First-principles data

Calculations on P63/mmc BN(0001) on P-3m1 BaMg2As2(0001), fit 3 with r2SCAN+rVV10 with HSE06 band edges yield a valence band offset (BN relative to BaMg$_{2}$As$_{2}$) of -2.76 eV and a conduction band offset (BN relative to BaMg$_{2}$As$_{2}$) of 1.18 eV. Calculations on F-43m ZnSe(100) on P63/mmc CuAlO2(10-10) with r2SCAN+rVV10 with HSE06 band edges yield a valence band offset (ZnSe relative to CuAlO$_{2}$) of 1.26 eV and a conduction band offset (ZnSe relative to CuAlO$_{2}$) of 0.0950 eV. With r2SCAN+rVV10 with HSE06 band edges, we obtain for Pmc21 AlGaN2(100) [wurtzite (11-20)] on P-3m1 Pr2O3(01-11) (remark: 4f levels left out) a valence band offset (AlGaN$_{2}$ relative to Pr$_{2}$O$_{3}$) of 0.942 eV and a conduction band offset (AlGaN$_{2}$ relative to Pr$_{2}$O$_{3}$) of 0.135 eV. Calculations on Pnma CaZrO3(010) on I4/mmm Sr2TiO4(001) with r2SCAN+rVV10 with HSE06 band edges yield a valence band offset (CaZrO$_{3}$ relative to Sr$_{2}$TiO$_{4}$) of 0.243 eV and a conduction band offset (CaZrO$_{3}$ relative to Sr$_{2}$TiO$_{4}$) of 2.34 eV. Calculations on a cubic BaTe(100)/orthorhombic Ca$_{2}$Ge(001) heterostructure with r2SCAN+rVV10 with HSE06 band edges yield a valence band offset (BaTe relative to Ca$_{2}$Ge) of -1.97 eV and a conduction band offset (BaTe relative to Ca$_{2}$Ge) of -0.617 eV. With r2SCAN+rVV10 with HSE06 band edges, we obtain for a cubic KCl(100)/rhombohedral CuRhO$_{2}$(01-12) heterostructure a valence band offset (KCl relative to CuRhO$_{2}$) of -3.03 eV and a conduction band offset (KCl relative to CuRhO$_{2}$) of 1.27 eV. Calculations on a cubic Li$_{2}$Te(111)/trigonal Sm$_{2}$O$_{2}$Se(01-11) heterostructure with r2SCAN+rVV10 with HSE06 band edges (remark: 4f levels left out) yield a valence band offset (Li$_{2}$Te relative to Sm$_{2}$O$_{2}$Se) of 0.630 eV and a conduction band offset (Li$_{2}$Te relative to Sm$_{2}$O$_{2}$Se) of 0.578 eV. With r2SCAN+rVV10 with HSE06 band edges, we obtain for a β-TeO$_{3}$(12-32)/TiO$_{2}$(110) (P4$_{2}$/mnm) heterostructure a valence band offset (TeO$_{3}$ relative to TiO$_{2}$) of -0.149 eV and a conduction band offset (TeO$_{3}$ relative to TiO$_{2}$) of -0.377 eV. Calculations on P-4m2 Ga2AsP(100) [zincblende (110)] on Fd-3m Si(110) with r2SCAN+rVV10 with HSE06 band edges yield a valence band offset (Ga$_{2}$AsP relative to Si) of -0.0280 eV and a conduction band offset (Ga$_{2}$AsP relative to Si) of 0.616 eV. Calculations on a rhombohedral CdCl$_{2}$(0001)/B3 BeTe(110) heterostructure with r2SCAN+rVV10 with HSE06 band edges yield a valence band offset (CdCl$_{2}$ relative to BeTe) of -3.32 eV and a conduction band offset (CdCl$_{2}$ relative to BeTe) of -0.841 eV. Calculations on a trigonal CaSb$_{2}$O$_{6}$(10-12)/4H SiC(11-20) heterostructure with r2SCAN+rVV10 with HSE06 band edges yield a valence band offset (CaSb$_{2}$O$_{6}$ relative to SiC) of -3.84 eV and a conduction band offset (CaSb$_{2}$O$_{6}$ relative to SiC) of -2.18 eV. With r2SCAN+rVV10 with HSE06 band edges, we obtain for a chalcopyrite-type CuPN$_{2}$(100)/monoclinic Ga$_{4}$GeO$_{8}$(20-1) heterostructure a valence band offset (CuPN$_{2}$ relative to Ga$_{4}$GeO$_{8}$) of 3.36 eV and a conduction band offset (CuPN$_{2}$ relative to Ga$_{4}$GeO$_{8}$) of 2.40 eV. Calculations on a rhombohedral RbLuO$_{2}$(0001)/rhombohedral RbTbS$_{2}$(0001) heterostructure, fit 2 with r2SCAN+rVV10 with HSE06 band edges (remark: 4f levels left out) yield a valence band offset (RbLuO$_{2}$ relative to RbTbS$_{2}$) of -0.298 eV and a conduction band offset (RbLuO$_{2}$ relative to RbTbS$_{2}$) of 1.75 eV. With r2SCAN+rVV10 with HSE06 band edges, we obtain for a cubic C(100)/pyroxene-type BiGaO$_{3}$(100) heterostructure a valence band offset (C relative to BiGaO$_{3}$) of 1.57 eV and a conduction band offset (C relative to BiGaO$_{3}$) of 3.93 eV. Calculations on Fm-3m CaF2(110) on F-43m AlP(110) with r2SCAN+rVV10 with HSE06 band edges yield a valence band offset (CaF$_{2}$ relative to AlP) of -5.64 eV and a conduction band offset (CaF$_{2}$ relative to AlP) of 1.58 eV. With r2SCAN+rVV10 with HSE06 band edges, we obtain for a B1 MgO(100)/orthorhombic Ba$_{3}$P$_{4}$(110) heterostructure a valence band offset (MgO relative to Ba$_{3}$P$_{4}$) of -2.92 eV and a conduction band offset (MgO relative to Ba$_{3}$P$_{4}$) of 2.70 eV.